Calculated properties

WSi2 (I4/mmm), C11b structure, under a constant hydrostatic pressure of 8 GPa, in shear on (110) along [1-11], other stresses relaxed, stress and strain counted from the hydrostatic state by PBEsol → shear force per unit deformed area at 21% shear strain 30.8 GPa, shear force per unit deformed area at 24.5% shear strain 31.5 GPa, shear force per unit deformed area at 28% shear strain 30.6 GPa
GaAs (F-43m), under a constant hydrostatic pressure of 8 GPa, in shear on (111) along [11-2], other stresses relaxed, stress and strain counted from the hydrostatic state by PBEsol → shear force per unit deformed area at 1.4% shear strain 0.49 GPa, shear force per unit deformed area at 3.5% shear strain 1.18 GPa, shear force per unit deformed area at 7% shear strain 2.18 GPa, shear force per unit deformed area at 10.5% shear strain 2.99 GPa, shear force per unit deformed area at 14% shear strain 3.62 GPa, shear force per unit deformed area at 17.5% shear strain 4.01 GPa
metallic rhodium (Fm-3m), fully relaxed (001)[100] shear deformation by PBEsol → shear force per unit deformed area at 1.4% shear strain 3.00 GPa, shear force per unit deformed area at 3.5% shear strain 7.36 GPa, shear force per unit deformed area at 7% shear strain 14.0 GPa, shear force per unit deformed area at 10.5% shear strain 18.8 GPa, shear force per unit deformed area at 12.2% shear strain 20.1 GPa, shear force per unit deformed area at 14% shear strain 20.8 GPa
nickel monoaluminide (Pm-3m), fully relaxed (112)[-1-11] shear deformation by PBEsol → shear force per unit deformed area at 21% shear strain 6.03 GPa, shear force per unit deformed area at 24.5% shear strain 6.72 GPa, shear force per unit deformed area at 28% shear strain 7.21 GPa, shear force per unit deformed area at 31.5% shear strain 7.82 GPa, shear force per unit deformed area at 35% shear strain 8.05 GPa, shear force per unit deformed area at 38.5% shear strain 8.33 GPa
indium monophosphide (F-43m), fully relaxed (111)[1-10] shear deformation by RPBE → shear force per unit deformed area at 1.4% shear strain 0.34 GPa, shear force per unit deformed area at 3.5% shear strain 0.85 GPa, shear force per unit deformed area at 7% shear strain 1.67 GPa, shear force per unit deformed area at 10.5% shear strain 2.43 GPa, shear force per unit deformed area at 14% shear strain 3.11 GPa, shear force per unit deformed area at 17.5% shear strain 3.70 GPa
aluminium arsenide (F-43m), fully relaxed (111)[1-10] shear deformation by r2SCAN → shear force per unit deformed area at 1.4% shear strain 0.51 GPa, shear force per unit deformed area at 3.5% shear strain 1.27 GPa, shear force per unit deformed area at 7% shear strain 2.48 GPa, shear force per unit deformed area at 10.5% shear strain 3.60 GPa, shear force per unit deformed area at 14% shear strain 4.60 GPa, shear force per unit deformed area at 17.5% shear strain 5.45 GPa
elemental tantalum (Im-3m), fully relaxed (112)[-1-11] shear deformation by RPBE (remark: past the first instability in r2SCAN) → shear force per unit deformed area at 17.5% shear strain 5.94 GPa, shear force per unit deformed area at 19.1% shear strain 5.98 GPa, shear force per unit deformed area at 21% shear strain 5.93 GPa, shear force per unit deformed area at 24.5% shear strain 5.30 GPa
lithium metatantalate (R3c), LiNbO3-type phase, under pure shear stress on (11-20) along [1-100] by PBEsol (remark: past the first instability in r2SCAN) → shear force per unit deformed area at 17.5% shear strain 11.5 GPa, shear force per unit deformed area at 19.2% shear strain 11.4 GPa, shear force per unit deformed area at 21% shear strain 5.63 GPa
magnesium monoxide (Fm-3m), fully relaxed (110)[001] shear deformation by PBEsol (remark: past the first instability in r2SCAN) → shear force per unit deformed area at 38.5% shear strain 34.7 GPa
nickel monosilicide (Pnma), MnP-type cell with c > a > b, [010] shear loading on (001), otherwise stress-free by RPBE (remark: not well converged with the k-mesh, so an early peak may not be real) → shear force per unit deformed area at 1.4% shear strain 1.43 GPa, shear force per unit deformed area at 3.5% shear strain 3.48 GPa, shear force per unit deformed area at 7% shear strain 6.24 GPa, shear force per unit deformed area at 8.8% shear strain 7.06 GPa, shear force per unit deformed area at 9.6% shear strain 7.18 GPa, shear force per unit deformed area at 10.1% shear strain 6.90 GPa
zirconium boride (P6/mmm), AlB2-type phase, under pure shear stress on (10-10) along [0001] by r2SCAN (remark: past the peak, where the crystal may have given way) → shear force per unit deformed area at 27.6% shear strain 27.5 GPa
SiO2 (P3121), α-quartz structure, in shear on (01-11) along [-12-1-3], other stresses relaxed by PBEsol (remark: the indices depend on the axes' setting, which may be turned 180° about c from the usual one) → shear force per unit deformed area at 21% shear strain 6.35 GPa, shear force per unit deformed area at 24.5% shear strain 7.76 GPa, shear force per unit deformed area at 28% shear strain 9.22 GPa, shear force per unit deformed area at 31.5% shear strain 10.6 GPa, shear force per unit deformed area at 35% shear strain 12.0 GPa, shear force per unit deformed area at 38.5% shear strain 13.2 GPa
Si (Fd-3m), in shear on (001) along [110], other stresses relaxed by r2SCAN → shear force per unit deformed area at 1.4% shear strain 1.15 GPa, shear force per unit deformed area at 3.5% shear strain 2.88 GPa, shear force per unit deformed area at 7% shear strain 5.73 GPa, shear force per unit deformed area at 10.5% shear strain 8.44 GPa, shear force per unit deformed area at 14% shear strain 10.9 GPa, shear force per unit deformed area at 17.5% shear strain 13.1 GPa
SiC (P63mc), 4H polytype, in shear on (10-10) along [0001], other stresses relaxed by r2SCAN → shear force per unit deformed area at 21% shear strain 32.4 GPa, shear force per unit deformed area at 24.5% shear strain 35.7 GPa, shear force per unit deformed area at 28% shear strain 37.9 GPa, shear force per unit deformed area at 29.8% shear strain 38.0 GPa
aluminium nitride (P63mc), periodically ordered alloy containing 1 Mn_Al per 8 Al lattice sites, B4 parent lattice, cell formula Al7MnN8, cell symmetry P3m1, total charge 0, shear plane (10-10), shear direction [-12-10], all other stresses zero by RPBE → shear force per unit deformed area at 21% shear strain 13.8 GPa, shear force per unit deformed area at 22.8% shear strain 13.7 GPa, shear force per unit deformed area at 24.5% shear strain 12.7 GPa
MoSi2 (I4/mmm), C11b structure, in shear on (001) along [100], other stresses relaxed by r2SCAN → shear force per unit deformed area at 21% shear strain 36.3 GPa, shear force per unit deformed area at 23.2% shear strain 37.0 GPa, shear force per unit deformed area at 23.9% shear strain 37.0 GPa, shear force per unit deformed area at 24.5% shear strain 36.8 GPa, shear force per unit deformed area at 25.4% shear strain 36.1 GPa, shear force per unit deformed area at 26.2% shear strain 34.7 GPa
titanium(III) nitride (Fm-3m), fully relaxed (110)[1-10] shear deformation by RPBE → shear force per unit deformed area at 1.4% shear strain 3.00 GPa, shear force per unit deformed area at 3.5% shear strain 7.31 GPa, shear force per unit deformed area at 7% shear strain 13.9 GPa, shear force per unit deformed area at 10.5% shear strain 19.8 GPa
carbon (Fd-3m), fully relaxed (001)[110] shear deformation by r2SCAN → shear force per unit deformed area at 1.4% shear strain 8.26 GPa, shear force per unit deformed area at 3.5% shear strain 20.5 GPa, shear force per unit deformed area at 7% shear strain 40.4 GPa, shear force per unit deformed area at 10.5% shear strain 58.9 GPa, shear force per unit deformed area at 14% shear strain 75.2 GPa, shear force per unit deformed area at 17.5% shear strain 88.0 GPa
gallium mononitride (P63mc), B4 structure, fully relaxed (pure) shear in the (11-22)[11-2-3] system by PBEsol → shear force per unit deformed area at 1.4% shear strain 1.72 GPa, shear force per unit deformed area at 3.5% shear strain 4.29 GPa, shear force per unit deformed area at 7% shear strain 8.51 GPa, shear force per unit deformed area at 10.5% shear strain 12.4 GPa, shear force per unit deformed area at 14% shear strain 15.9 GPa, shear force per unit deformed area at 17.5% shear strain 18.7 GPa
ruthenium monoaluminide (Pm-3m), fully relaxed (112)[11-1] shear deformation by PBEsol → shear force per unit deformed area at 1.4% shear strain 1.39 GPa, shear force per unit deformed area at 3.5% shear strain 3.51 GPa, shear force per unit deformed area at 7% shear strain 7.15 GPa, shear force per unit deformed area at 10.5% shear strain 10.9 GPa, shear force per unit deformed area at 14% shear strain 14.4 GPa, shear force per unit deformed area at 17.5% shear strain 17.3 GPa
Ge (Fd-3m), under a constant hydrostatic pressure of 4 GPa, in shear on (111) along [11-2], other stresses relaxed, stress and strain counted from the hydrostatic state by r2SCAN → shear force per unit deformed area at 1.4% shear strain 0.68 GPa, shear force per unit deformed area at 3.5% shear strain 1.63 GPa, shear force per unit deformed area at 7% shear strain 3.05 GPa, shear force per unit deformed area at 10.5% shear strain 4.17 GPa, shear force per unit deformed area at 14% shear strain 5.01 GPa, shear force per unit deformed area at 17.5% shear strain 5.54 GPa
wolfram (Im-3m), fully relaxed (112)[11-1] shear deformation by r2SCAN → shear force per unit deformed area at 1.4% shear strain 2.44 GPa, shear force per unit deformed area at 3.5% shear strain 5.96 GPa, shear force per unit deformed area at 7% shear strain 11.3 GPa, shear force per unit deformed area at 10.5% shear strain 15.6 GPa, shear force per unit deformed area at 14% shear strain 18.5 GPa, shear force per unit deformed area at 17.5% shear strain 20.6 GPa
columbium (Im-3m), fully relaxed (110)[1-11] shear deformation by PBEsol → shear force per unit deformed area at 1.4% shear strain 0.50 GPa, shear force per unit deformed area at 2.4% shear strain 0.73 GPa, shear force per unit deformed area at 3% shear strain 0.79 GPa, shear force per unit deformed area at 3.5% shear strain 0.83 GPa, shear force per unit deformed area at 5.2% shear strain 1.42 GPa, shear force per unit deformed area at 7% shear strain 2.25 GPa
tantalum(III) nitride (P-6m2), WC-type phase, under pure shear stress on (10-10) along [-12-10] by PBEsol → shear force per unit deformed area at 21% shear strain 40.0 GPa, shear force per unit deformed area at 24.5% shear strain 42.4 GPa, shear force per unit deformed area at 28% shear strain 43.0 GPa, shear force per unit deformed area at 29.8% shear strain 42.7 GPa, shear force per unit deformed area at 31.5% shear strain 41.0 GPa
iridium (Fm-3m), (111)[11-2] shear at a constant hydrostatic pressure of 4 GPa, other stress components relaxed, stress and strain relative to the hydrostatic state by PBEsol → shear force per unit deformed area at 1.4% shear strain 3.08 GPa, shear force per unit deformed area at 3.5% shear strain 7.49 GPa, shear force per unit deformed area at 7% shear strain 14.0 GPa, shear force per unit deformed area at 10.5% shear strain 18.8 GPa
barium titanium oxide (P4mm), tetragonal perovskite structure, in shear on (001) along [010], other stresses relaxed by PBEsol (remark: in r2SCAN the structure is unstable, or nearly so, even before it's strained) → shear force per unit deformed area at 12.2% shear strain 10.1 GPa, shear force per unit deformed area at 14% shear strain 10.4 GPa, shear force per unit deformed area at 15.8% shear strain 10.1 GPa, shear force per unit deformed area at 17.5% shear strain 9.06 GPa
cobalt disilicide (Fm-3m), fluorite structure, (111)[-1-12] shear, other stress components relaxed by r2SCAN (remark: past the first instability in r2SCAN) → shear force per unit deformed area at 14% shear strain 6.38 GPa, shear force per unit deformed area at 17.5% shear strain 7.56 GPa, shear force per unit deformed area at 21% shear strain 9.52 GPa, shear force per unit deformed area at 24.5% shear strain 11.8 GPa, shear force per unit deformed area at 28% shear strain 14.2 GPa, shear force per unit deformed area at 31.5% shear strain 17.3 GPa
boron monoarsenide (F-43m), fully relaxed (111)[11-2] shear deformation by r2SCAN → shear force per unit deformed area at 1.4% shear strain 1.70 GPa, shear force per unit deformed area at 3.5% shear strain 4.12 GPa, shear force per unit deformed area at 7% shear strain 7.83 GPa, shear force per unit deformed area at 10.5% shear strain 11.1 GPa, shear force per unit deformed area at 14% shear strain 13.7 GPa, shear force per unit deformed area at 17.5% shear strain 15.7 GPa
elemental iron (Im-3m), fully relaxed (112)[-1-11] shear deformation by r2SCAN (remark: functionals differ widely for this metal) → shear force per unit deformed area at 1.4% shear strain 0.68 GPa, shear force per unit deformed area at 3.5% shear strain 1.62 GPa, shear force per unit deformed area at 7% shear strain 2.65 GPa, shear force per unit deformed area at 10.5% shear strain 3.28 GPa, shear force per unit deformed area at 14% shear strain 4.03 GPa, shear force per unit deformed area at 17.5% shear strain 4.46 GPa
Si3N4 (P63/m), β-Si3N4-type structure, in shear on (10-10) along [-12-10], other stresses relaxed by PBEsol → shear force per unit deformed area at 1.4% shear strain 1.52 GPa, shear force per unit deformed area at 3.5% shear strain 3.76 GPa, shear force per unit deformed area at 7% shear strain 7.41 GPa, shear force per unit deformed area at 10.5% shear strain 10.9 GPa, shear force per unit deformed area at 14% shear strain 14.3 GPa, shear force per unit deformed area at 17.5% shear strain 17.6 GPa
lithium metaniobate (R3c), LiNbO3-type phase, under pure shear stress on (01-12) along [0-111] by RPBE → shear force per unit deformed area at 11.4% shear strain 3.50 GPa
molybdenum (Im-3m), fully relaxed (110)[1-10] shear deformation by PBEsol → shear force per unit deformed area at 1.4% shear strain 2.30 GPa, shear force per unit deformed area at 3.5% shear strain 5.72 GPa, shear force per unit deformed area at 7% shear strain 10.9 GPa, shear force per unit deformed area at 10.5% shear strain 15.3 GPa, shear force per unit deformed area at 14% shear strain 18.1 GPa, shear force per unit deformed area at 16% shear strain 18.7 GPa